orthorhombic Mo2CSi (space group Imm2) / PBEsol / formation enthalpy -0.01 eV/atom
monoclinic Pb5ZnSe6 (space group C2/m) / LDA (remark: doubtful: it includes the strain energy of another functional's geometry) / formation enthalpy -0.46 eV/atom
Ti3O (space group R-3c) / SevenNet-0 (machine-learned potential) / formation enthalpy -1.34 eV/atom
orthorhombic GaIn4As4N (space group Imm2) / r2SCAN / formation enthalpy -0.20 eV/atom
SrMgS2O8 (space group R-3) / r2SCAN / formation enthalpy -2.26 eV/atom
LiInSeS (space group I212121) / r2SCAN / formation enthalpy -1.10 eV/atom
PtAg3 (space group Pm-3m) / rMS-RPBEl / formation enthalpy 0.03 eV/atom
tetragonal AgV2Ga4 (space group I4/mmm) / r2SCAN+rVV10 / formation enthalpy -0.09 eV/atom
monoclinic Hf4Si3Ge (space group Pm) / r2SCAN / formation enthalpy -0.81 eV/atom
orthorhombic Ca2SiGeO6 (space group Pmc21) / PBEsol / formation enthalpy -2.68 eV/atom
orthorhombic Zr2HfN3 (space group Immm) / SOGGA / formation enthalpy -1.98 eV/atom
orthorhombic Ca2NiPtIn4 (space group Amm2) / LDA (remark: doubtful: it includes the strain energy of another functional's geometry) / formation enthalpy -0.57 eV/atom
Al4N3As (space group Pmm2) / MS0 / formation enthalpy -1.05 eV/atom
tetragonal Cu2PdZn4 (space group I4/mmm) / optB86b-vdW / formation enthalpy -0.15 eV/atom
tetragonal SrCdF4 (space group I41/a) / PET-MAD-S 1.6+D3(BJ) (machine-learned potential) (remark: doubtful) / formation enthalpy -3.40 eV/atom
Cu2SO (space group Fmmm) / MACE-MPA-0 (machine-learned potential) / formation enthalpy -0.35 eV/atom